Simulation summary

When an interstitial H defect in the near-interface region of a HfO2/SiO2/Si0.75Ge0.25(001) stack with the Si0.75Ge0.25 strained to match Si (1.6 Å into the amorphous SiO2 from interface 1, the upper (001) face of Si0.75Ge0.25 against SiO2, bonded to 1 O at charge +1, bonded to 1 Si at charge -1, Fermi level at the VBM of Si0.75Ge0.25, against H2 molecules) is calculated with HISS (remark: one site in one model; not checked against measurements), the E_f (q = -1) is 1.22 eV.
When NiRhP (nickel rhodium phosphide) [P4/nmm] (geometry optimized at the r²SCAN level) is calculated with HSE06 + Boltzmann transport with a constant mean free path (remark: the same calculation in r2SCAN missed its lab check; a component's sign depends on the scattering that is assumed), the ordinary low-field Hall coefficient RH for B ∥ a at 295 K (negative for electrons) is -2.86 ×10⁻¹⁰ m³/C, the low-field ordinary Hall coeff. (295 K, B ∥ c, n-type negative) is 1.05 ×10⁻¹⁰ m³/C and the orientation-averaged normal Hall coefficient at 295 K (low field, negative for n-type conduction) is -1.56 ×10⁻¹⁰ m³/C.
When the reaction [C4H9S]* + MoCl5 → Cl* + [C4H9S]MoCl4 at a full inhibitor layer of butanethiol (bound by BuSH → C4H9S* + ½ H2; 5.6 per nm²), less one molecule per cell, on bare TiN(100) (1.78 nm² cell) is calculated with rev-vdW-DF2//r2SCAN+rVV10 (remark: not checked against measurements; from a constrained structure, not a true saddle; the reference layer relaxed to a lower form; the top may be a constrained point on the way into the layer), the ETS − E(separated reactants) is -0.04 eV.
When the ligand transfer F* + HCl → Cl* + HF, which hands Cl to a top Al atom (originally bonded to 5 F) on α-AlF3(11-20) (1.39 nm² cell) is calculated with transition-state theory on RPBE//r2SCAN+rVV10 (remark: r2SCAN+rVV10 missed its lab check on barriers; a lower path may exist; the products lie above the transition state), the log10 of the reaction rate per free site (s⁻¹) from the gas at 1 Torr and 150 °C is -0.3, the log10 of the reaction rate per free site (s⁻¹) from the gas at 1 Torr and 250 °C is 0.2, the log10 of the reaction rate per free site (s⁻¹) from the gas at 1 Torr and 350 °C is 0.5, the base-10 logarithm of the forward rate constant in s⁻¹ at 150 °C, with the adsorbed state as the initial state is 8.0, the base-10 logarithm of the forward rate constant in s⁻¹ at 250 °C, with the adsorbed state as the initial state is 9.0 and the base-10 logarithm of the forward rate constant in s⁻¹ at 350 °C, with the adsorbed state as the initial state is 9.6.
We ran DD-r2SCAN on Zn on Si's site in β-Si3N4 [P63/m] (net spin 2 μB at charge 0 and 1 μB at charge -1) (remark: from an extrapolated curve; such barriers missed their lab check, and real ones can be far lower) and found that its ΔEb for hole capture, q = -1 (classical, from potential energy curves along the configuration coordinate) is 0.10 eV and its Eb (Marcus), hole capture, q = -1 is 0.05 eV.
When the gas-phase reaction [Ti(nPr)4]2 → 2 Ti(nPr)4 is calculated with ωB97M(2)//PBE0-D3(BJ) (remark: not checked against measurements; the dimer is a loose pair), the ΔH_diss(298 K) is 31.3 kJ mol⁻¹.
When an In atom (neighbours O at 2.10, 2.12, 2.14, 2.24, 2.46 and 2.50 Å; nearest metal Zn at 3.05 Å; 4.4 Å from the defect) at an O vacancy (charge +1; the missing O was bonded to 1 In and 2 Zn; nearest metals Zn at 1.6 Å, Zn at 1.7 Å, Zn at 2.7 Å, In at 3.0 Å and In at 3.1 Å) in amorphous In-Ga-Zn oxide (In:Ga:Zn = 1:1:4) is calculated with r2SCAN meta-GGA (remark: not checked against measurements; a learned potential made the glass; it may ionize in a larger cell; this method's Ga and In couplings were 30 to 70% too small in two measured radicals; the isotropic part lacks core polarization; this form is never the stable one in HSE06), the ¹¹⁵In isotropic hyperfine coupling constant is 44.1 MHz, the ¹¹⁵In hyperfine coupling tensor principal component (smallest in magnitude) is 43.3 MHz, the A_mid(¹¹⁵In) (hyperfine principal value of intermediate magnitude) is 43.7 MHz and the principal ¹¹⁵In hyperfine coupling constant of greatest magnitude is 45.4 MHz.
When the gas-phase dissociation GaCl(PH3) → GaCl + PH3 is calculated with r2SCAN-D4//ωB97X-D3(BJ) (remark: not checked against measurements), the D_0 is 0.16 eV.